With HSE, we obtain for La-site Sr neighboring La-site Sr in rhombohedral lanthanum aluminum oxide (remark: the host may rearrange around Sr_La–Sr_La(+2); shallow levels aren't counted) a highest stable charge state q$_{max}$ of 2 e. With r²SCAN+rVV10 shifted to the HSE06 gap, we obtain for FrSeO2Cl [P21/m] a ν$_d$ of 9.0. Calculations on Rb$_3$Ag$_2$CuCl$_8$ [C2/m] with r²SCAN+rVV10 yield an E$_{hull}$ of 63 meV/atom, a cohesive energy (E$_{coh}$) of 3.04 eV atom⁻¹ and a volumetric mass density of 3.51 g/cm^3. Calculations on Fe$_{14}$CoIr [Cmmm] with r²SCAN+SOC yield an anisotropy constant K of 0.14 MJ/m³, a magnetocrystalline energy of 0.011 meV per magnetic atom, a magnetocrystalline anisotropy field μ₀H_A of 0.14 T, a magnetic hardness parameter of 0.17 and a theoretical maximum energy product of 262 kJ/m³. With r²SCAN with HSE06 band edges, we obtain for a Ba-on-Ag antisite defect in BaAgSF [P4/nmm] (in the growth that favours it most) (remark: further charges may be stable) an E$_{form}$ (E$_F$ at midgap) of 2.30 eV. With r²SCAN, we obtain for Mg13Pt2 [P-1] an electric field gradient V$_{zz}$ at Pt of 5.85 ×10²¹ V/m² and a platinum electric field gradient (EFG) asymmetry parameter of 0.60. With r²SCAN+rVV10 with HSE06 band edges, we obtain for a Fm$\bar{3}$m Ir(111)/R$\bar{3}$m GeSb$_2$Te$_4$(0001) Schottky contact (remark: this method failed a lab check: a barrier's change between two metals on one substrate) an n-type barrier height of 0.01 eV and a p-type barrier height of 0.11 eV. With r²SCAN, we obtain for interstitial H next to interstitial O in monoclinic ZrO2 [P21/c] a metastable triple donor level (3+/2+) above E$_v$ of -0.04 eV and a metastable double donor level (2+/+) above E$_v$ of 0.12 eV. Calculations on LaHfIr$_2$Zn [I$\bar{4}$m2] with r²SCAN yield an electric field gradient V$_{zz}$ at Hf of 4.92 ×10²¹ V/m². With r²SCAN, we obtain for La$_5$Ru$_2$Au [I4/mcm] a magnitude of C$_Q$(Au) of 140 MHz and a highest nuclear quadrupole resonance frequency of gold of 69.8 MHz. With r²SCAN+SOC, we obtain for Sc$_2$FeCo$_2$ [Immm] an anisotropy constant K of 0.84 MJ/m³ and a magnetocrystalline energy of 0.14 meV per magnetic atom. Calculations on Ba$_8$IrAg$_2$Au [P2/m] with r²SCAN yield an electric field gradient V$_{zz}$ at Ir of -3.10 ×10²¹ V/m², an iridium electric field gradient (EFG) asymmetry parameter of 0.02, a magnitude of C$_Q$(Ir) of 61.1 MHz and a highest nuclear quadrupole resonance frequency of iridium of 30.6 MHz. Calculations on F$\bar{4}$3m SiC(110) deposited on I$\bar{4}$3d Bi$_4$Ge$_3$O$_{12}$(110) with r²SCAN+rVV10 with HSE06 band edges (remark: this method missed its lab check) yield a conduction band lineup (SiC measured from Bi$_4$Ge$_3$O$_{12}$) of -0.54 eV. With r²SCAN+rVV10, we obtain for CsHg$_2$AlSe$_4$ [I222] a magnitude of C$_Q$(Hg) of 597 MHz and a highest nuclear quadrupole resonance frequency of mercury of 298 MHz. Calculations on Au-197 Moessbauer spectrometry of Ba$_2$Pt$_3$AuZn$_4$ [P$\bar{4}$m2] with r²SCAN yield a quadrupole splitting ΔE$_Q$ of Au of 3.04 mm/s, an electric field gradient V$_{zz}$ at Au of 28.6 ×10²¹ V/m² and a gold electric field gradient (EFG) asymmetry parameter of 0.00. Calculations on perovskite barium zirconium sulfide [Pnma] with r²SCAN+SOC (remark: The undoped crystal's own electrons and holes change the coefficient by 10 μV/K or more up to 10¹⁸ per cm³ at 900 K, and the second set's often at heavier doping and lower temperature too. Those values hang on the gap, and on giving electrons and holes the same relaxation time. r2SCAN usually makes a gap too narrow. HSE06 gives these bands a gap of 1.75 eV) yield a σ/τ at zero doping and T = 600 K of 3.7e-05 ×10¹⁸ per Ω m s. Calculations on As vacancy in Ga2SbAs [I-42d] with DD-RSH-CAM (remark: further charges may be stable) yield a transition level (+/-) above E$_v$ of 0.32 eV and a transition level (+/-) below E$_c$ of 0.89 eV. With r²SCAN+rVV10, we obtain for Ag2SbTe3 [Immm] a first (lowest) plasmon energy of 15.24 eV and an energy width ΔE of the hyperbolic window of 0.10 eV. With r²SCAN, we obtain for Mg$_4$Pd$_2$CuAu [R$\bar{3}$m] an electric field gradient V$_{zz}$ at Au of -0.94 ×10²¹ V/m², a gold electric field gradient (EFG) asymmetry parameter of 0.00, a magnitude of C$_Q$(Au) of 12.4 MHz and a highest nuclear quadrupole resonance frequency of gold of 6.22 MHz. With r²SCAN+rVV10, we obtain for Ir-193 Moessbauer spectrometry of La$_6$IrP$_2$Se$_3$ [C2/m] a quadrupole splitting ΔE$_Q$ of Ir of 3.36 mm/s, an electric field gradient V$_{zz}$ at Ir of 21.1 ×10²¹ V/m² and an iridium electric field gradient (EFG) asymmetry parameter of 0.45. Calculations on the Sr self-interstitial in ordered Sr$_{0.25}$Ca$_{0.75}$Te [Cmmm] (in the growth that favours it most) with r²SCAN+rVV10 with HSE06 band edges (remark: further charges may be stable) yield an E$_{form}$ (E$_F$ at midgap) of 1.63 eV. With r²SCAN+rVV10, we obtain for R3c BiFeO$_3$(11$\bar{2}$0) on F$\bar{4}$3m GaN(110) an interface dipole of -1.05 eV. With r²SCAN+U shifted to the HSE06 gap, we obtain for CaCrSiO$_5$ [C2/c] a refractive index at 589 nm of 5.52. With r²SCAN+rVV10, we obtain for BaHgSiSe4 [Ama2] a magnitude of C$_Q$(Hg) of 217 MHz and a highest nuclear quadrupole resonance frequency of mercury of 112 MHz.